* PdBa2O3 in #71: GW (G0W0@HSE06) computed smallest direct band-gap energy E_g,dir 2.89 eV, QP weight at the VBM 0.77, QP renormalization factor Z_CBM 0.79, computed band-gap energy (incl. SOC) 2.42 eV, computed lowest direct bandgap including spin-orbit interaction 2.88 eV
* AlCu in #191: r²SCAN elastic stiffness constant C11 212 GPa, elastic stiffness constant C12 104 GPa, elastic stiffness constant C13 40.2 GPa, elastic stiffness constant C33 248 GPa, elastic stiffness constant C44 51.3 GPa
* Cr3Si-type PtTa3: r²SCAN bare plasma frequency ω_pl 3.15 eV, Fermi-surface rms average of v_F 2.41 ×10⁵ m/s, resistivity–mean free path product (ρλ) 13.5 ×10⁻¹⁶ Ω m²
* AgPd6Rh in #12: r²SCAN with spin–orbit coupling magnetocrystalline anisotropy constant 0.59 MJ/m³, MAE 0.44 meV per magnetic atom, μ₀H_a 4.3 T, magnetic hardness parameter κ 2.50, BH_max limit 24 kJ/m³, spin-only magnetisation 0.34 T
* UCe2La3N6 in #12: r²SCAN computed bandgap 0.00 eV
* CsScSiS4 in P21/m: HSE06 computed smallest direct band-gap energy E_g,dir 3.05 eV, computed band-gap energy (incl. SOC) 3.00 eV
* Zn4MoTi5 in #123: r²SCAN average volume of titanium atoms by Bader partitioning 11.8 Å3, average volume of molybdenum atoms by Bader partitioning 21.2 Å3, average volume of zinc atoms by Bader partitioning 18.9 Å3
* Ti2CsOTe2 in #123: r²SCAN+rVV10 cell volume per atom 25.1 Å3/atom
* AgZr6O in #2: r²SCAN bare plasma frequency ω_pl 2.46 eV, Fermi-surface rms average of v_F 2.35 ×10⁵ m/s, resistivity–mean free path product (ρλ) 20.8 ×10⁻¹⁶ Ω m², ħω_p,min 2.04 eV, maximum plasma frequency 2.85 eV, resistivity × MFP along the best axis 15.9 ×10⁻¹⁶ Ω m²
* C30H26CuN4O4 in #2: r²SCAN+rVV10 average Bader charge of N -1.33 e, average Bader charge of H 0.10 e, average Bader charge of Cu 1.17 e, average Bader charge of C 0.22 e, average Bader charge of O -1.25 e
* Co8La3SrP8 in #123: r²SCAN density of states at the Fermi level 0.54 per eV per atom
* C10H8I2N2O2Pb in #15: HSE06 computed smallest direct band-gap energy E_g,dir 3.09 eV, computed band-gap energy (incl. SOC) 2.88 eV, computed lowest direct bandgap including spin-orbit interaction 2.88 eV
* Ni3MnZrSc in #160: r²SCAN principal EFG component V_zz at the Ni site -1.38 ×10²¹ V/m², EFG asymmetry (Ni) 0.76, magnitude of the Ni quadrupole coupling constant 5.40 MHz, highest-frequency Ni NQR line 2.95 MHz
* IrRh4La7 in #8: r²SCAN cell volume per atom 27.9 Å3/atom
* FrHgSn in Cm: r²SCAN N(E_F) with SOC 0.31 per eV per atom
* Co3MnP4O16 in #6: r²SCAN+U electron m* (∥ a) 3.1 m0, electron effective mass along b 3.5 m0
* BeKP in #62: r²SCAN electron DOS effective mass 3.8 m0, N_C (300 K) 1.9e+20 cm⁻³, gap to the next-higher conduction band 0.00 eV, effective mass of a hole (m*_h) 0.54 m0, m*_DOS,h 3.8 m0, effective valence band density of states (300 K) 1.8e+20 cm⁻³
* TaRuO4 in #109: r²SCAN principal EFG component V_zz at the Ru site 7.96 ×10²¹ V/m², EFG asymmetry (Ru) 0.46, magnitude of the Ru quadrupole coupling constant 88.5 MHz, highest-frequency Ru NQR line 25.6 MHz, principal EFG component V_zz at the Ta site -13.8 ×10²¹ V/m², EFG asymmetry (Ta) 0.47
* Cr8O21 in #2: r²SCAN+U electron occupation of the 3d subshell per chromium atom 3.9, Cr 3d-band center vs. VBM (occupied states) -4.02 eV, electron occupation of the 2p subshell per oxygen atom 4.6, O 2p-band center vs. VBM (occupied states) -3.06 eV
* CsBaZnBr5 in C2/c: r²SCAN+rVV10 electron DOS effective mass 0.43 m0, N_C (300 K) 7.1e+18 cm⁻³, gap to the next-higher conduction band 0.80 eV, effective mass of a hole (m*_h) 6.0 m0, m*_DOS,h 7.3 m0, effective valence band density of states (300 K) 4.9e+20 cm⁻³
* CaY2Sn9 in P4/mmm: r²SCAN reflectance at 450 nm 72 %, reflectance at 550 nm 76 %, reflectance at 633 nm 77 %, reflectance at 650 nm 77 %
* Ba2Sr2P2O in I4/mmm: r²SCAN+rVV10 pressure coefficient of the band gap dE_g/dP -40.9 meV/GPa, computed dE_g/d ln V 2.12 eV, computed dE_g^dir/d ln V 2.12 eV, bulk modulus of elasticity 51.8 GPa
* Al2MoTi8 in #12: r²SCAN magnitude of the Al quadrupole coupling constant 2.08 MHz, highest-frequency Al NQR line 0.623 MHz
* Rh2ScB2 in #139: r²SCAN density of states at the Fermi level 0.36 per eV per atom